[r2SCAN+rVV10] monoclinic Y2WO6: calculated density = 6.85 g cm⁻³, energy relative to competing phases = -69 meV atom⁻¹, crystal binding energy relative to isolated atoms = 7.17 eV atom⁻¹ [experiment: Y2WO6 (P21/m): density = 6630 kg/m³, or 6.63 g/cm³]
[r2SCAN+rVV10] trigonal SnS2 [P-3c1]: calculated density = 4.15 g cm⁻³, energy relative to competing phases = 14 meV atom⁻¹, crystal binding energy relative to isolated atoms = 3.71 eV atom⁻¹ [experiment: SnS2 (P-3m1): cohesive energy = 3.49 eV per atom (heats of formation); SnS2 (α): density = 4.5 g/cm³]
[r²SCAN] ZrO2 [Pbcn]: calculated density = 5.48 g cm⁻³, energy relative to competing phases = 41 meV atom⁻¹, crystal binding energy relative to isolated atoms = 7.49 eV atom⁻¹ [experiment: ZrO2 (monoclinic, P21/c): density = 5.83 g/cm³, cohesive energy = 7.63 eV per atom (atomization enthalpy at 298 K, thermochemical cycle)]
[r²SCAN] Ir2ZnAl [Fm-3m]: calculated density = 14.73 g cm⁻³, energy relative to competing phases = 7 meV atom⁻¹, crystal binding energy relative to isolated atoms = 5.49 eV atom⁻¹, DOS at E_F = 0.22 per eV per atom
[r²SCAN] BaCaLu2F10 [I4/mmm]: calculated density = 6.35 g cm⁻³, energy relative to competing phases = 6 meV atom⁻¹, crystal binding energy relative to isolated atoms = 5.88 eV atom⁻¹
[rVV10] trigonal Pb2Al2Te5 [P-3m1]: calculated density = 5.77 g cm⁻³
[r²SCAN] tetragonal TbNi2Ge2 [I4/mmm]: calculated density = 8.79 g cm⁻³, DOS at E_F = 0.61 per eV per atom
[r²SCAN] tetragonal PmRu2P2 [I4/mmm]: calculated density = 8.40 g cm⁻³, energy relative to competing phases = -44 meV atom⁻¹, DOS at E_F = 0.42 per eV per atom
[r²SCAN] orthorhombic RbCaICl2 [Cmcm]: calculated density = 3.16 g cm⁻³, energy relative to competing phases = 55 meV atom⁻¹, crystal binding energy relative to isolated atoms = 3.63 eV atom⁻¹
[r2SCAN+U] rhombohedral LaNiO3 [R-3c]: calculated density = 7.16 g cm⁻³, energy relative to competing phases = -41 meV atom⁻¹, DOS at E_F = 0.13 per eV per atom [experiment: density = 7.219 g/cm³ (rhombohedral)]
[r²SCAN] cubic AgSbSe2 [Fd-3m]: calculated density = 6.73 g cm⁻³, energy relative to competing phases = 31 meV atom⁻¹, crystal binding energy relative to isolated atoms = 2.83 eV atom⁻¹ [experiment: AgSbSe2 (halite, Fm-3m): density = 6.6 g/cm³]
[r²SCAN] monoclinic Sm4PdO7 [C2/m]: calculated density = 8.05 g cm⁻³, energy relative to competing phases = 35 meV atom⁻¹
[r²SCAN] tetragonal NaCu2Si2 [I4/mmm]: calculated density = 4.39 g cm⁻³, energy relative to competing phases = 47 meV atom⁻¹, crystal binding energy relative to isolated atoms = 3.68 eV atom⁻¹, DOS at E_F = 0.37 per eV per atom
[r2SCAN+rVV10] CsBiSb [C2/m]: calculated density = 5.70 g cm⁻³, crystal binding energy relative to isolated atoms = 2.44 eV atom⁻¹
[r2SCAN+rVV10] triclinic K2MgMo2O8·2H2O [P-1]: calculated density = 3.12 g cm⁻³, energy relative to competing phases = -14 meV atom⁻¹, crystal binding energy relative to isolated atoms = 4.82 eV atom⁻¹ [experiment: K2Mg(MoO4)2(H2O)2 (triclinic, P-1): density = 3.037 g/cm³ (X-ray density, X-ray powder diffraction)]
[r²SCAN] MoNiSi [Pnma]: calculated density = 8.06 g cm⁻³, energy relative to competing phases = 29 meV atom⁻¹, crystal binding energy relative to isolated atoms = 5.47 eV atom⁻¹, DOS at E_F = 0.55 per eV per atom
[r2SCAN+rVV10] RbGeCl3 [R3m]: calculated density = 2.98 g cm⁻³, energy relative to competing phases = 36 meV atom⁻¹, crystal binding energy relative to isolated atoms = 3.29 eV atom⁻¹
[r2SCAN+rVV10] Y6C2I7 [C2/m]: calculated density = 5.46 g cm⁻³, energy relative to competing phases = -13 meV atom⁻¹, crystal binding energy relative to isolated atoms = 4.75 eV atom⁻¹, DOS at E_F = 0.26 per eV per atom
[r²SCAN] Ta2CrOs [Fm-3m]: calculated density = 16.36 g cm⁻³, energy relative to competing phases = -28 meV atom⁻¹, crystal binding energy relative to isolated atoms = 7.19 eV atom⁻¹, DOS at E_F = 0.25 per eV per atom
[r²SCAN] KBe4As3 [P4/mmm]: calculated density = 3.57 g cm⁻³, energy relative to competing phases = -39 meV atom⁻¹
[r²SCAN] hexagonal KCd2 [P63/mmc]: calculated density = 5.02 g cm⁻³, energy relative to competing phases = 12 meV atom⁻¹, crystal binding energy relative to isolated atoms = 1.10 eV atom⁻¹, DOS at E_F = 0.47 per eV per atom
[r²SCAN] SrMgSbH [P3m1]: calculated density = 4.12 g cm⁻³, energy relative to competing phases = 23 meV atom⁻¹, crystal binding energy relative to isolated atoms = 2.91 eV atom⁻¹
[r2SCAN+U] triclinic Na4WO5 [P-1]: calculated density = 4.97 g cm⁻³, energy relative to competing phases = -136 meV atom⁻¹
[r²SCAN] tetragonal CuInSiO4 [I-4]: calculated density = 4.65 g cm⁻³, energy relative to competing phases = 204 meV atom⁻¹, crystal binding energy relative to isolated atoms = 5.07 eV atom⁻¹, DOS at E_F = 0.13 per eV per atom
[r²SCAN] tetragonal Pd2PtTl [I4/mmm]: calculated density = 15.29 g cm⁻³, energy relative to competing phases = 30 meV atom⁻¹, crystal binding energy relative to isolated atoms = 4.16 eV atom⁻¹, DOS at E_F = 0.40 per eV per atom
[r2SCAN+rVV10] rhombohedral NdOF: calculated density = 6.71 g cm⁻³, energy relative to competing phases = -54 meV atom⁻¹ [experiment: NdOF (phase not stated): density = 6.69 g/cm³]
[r²SCAN] orthorhombic RbLuF4 [Cmcm]: calculated density = 4.65 g cm⁻³, energy relative to competing phases = 51 meV atom⁻¹, crystal binding energy relative to isolated atoms = 5.34 eV atom⁻¹
[r²SCAN] tetragonal KCu7Se8 [I-4m2]: calculated density = 5.44 g cm⁻³, energy relative to competing phases = 48 meV atom⁻¹, crystal binding energy relative to isolated atoms = 3.29 eV atom⁻¹, DOS at E_F = 0.82 per eV per atom
[rev-vdW-DF2] triclinic Cs4Br3F2 [P-1]: calculated density = 4.37 g cm⁻³, energy relative to competing phases = 113 meV atom⁻¹, DOS at E_F = 0.15 per eV per atom
[r2SCAN+rVV10] rhombohedral Nb6MoPd [R-3m]: calculated density = 9.26 g cm⁻³, energy relative to competing phases = 66 meV atom⁻¹, crystal binding energy relative to isolated atoms = 6.45 eV atom⁻¹, DOS at E_F = 0.81 per eV per atom
[r²SCAN] CaPbS2 [R-3m]: calculated density = 5.16 g cm⁻³, energy relative to competing phases = 22 meV atom⁻¹, crystal binding energy relative to isolated atoms = 4.24 eV atom⁻¹
[r²SCAN] cubic ScZr2Tc [Fm-3m]: calculated density = 6.81 g cm⁻³, energy relative to competing phases = 150 meV atom⁻¹, crystal binding energy relative to isolated atoms = 5.50 eV atom⁻¹, DOS at E_F = 1.35 per eV per atom